Compound & Case & Theory & Remark & Thermodynamically stable charge state for E_F at the GaN valence band maximum [e] & Stable defect charge state at E_F = E_C of GaN [e] \\
\hline
O_i near the Al2O3/GaN(0001) interface & 5.1 Å from interface 2 into the amorphous Al2O3, N-polar (000-1) GaN/Al2O3, 2 Al + 1 O neighbours in charge state 0, 3 Al in charge state -2 & HISS & one site in one model; shallow levels aren't counted & 0.00 & -2 \\
S on N's site with added H near the interface of Si3N4 on the polar faces of GaN & 3.9 Å into the GaN from its (0001) gallium-face interface with Si3N4 (interface 1) & DFT-r2SCAN & one site in one model; shallow levels aren't counted & 2 & 0.00 \\
Si on Ga's site with added H near the interface of pseudomorphic Al0.25Ga0.75N on GaN(0001) & 3.6 Å into the GaN from its (0001) gallium-face interface with Al0.25Ga0.75N (interface 1) & TASK & one site in one model; shallow levels aren't counted; the passivant doesn't stay bonded at the defect & 2 & 0.00 \\
Ga vacancy with added 3 H near the interface of SiO2 on the polar faces of GaN & 3.3 Å into the GaN from its (0001) gallium-face interface with SiO2 (interface 1) & DFT-HSE06 & one site in one model; shallow levels aren't counted & 1 & 0.00 \\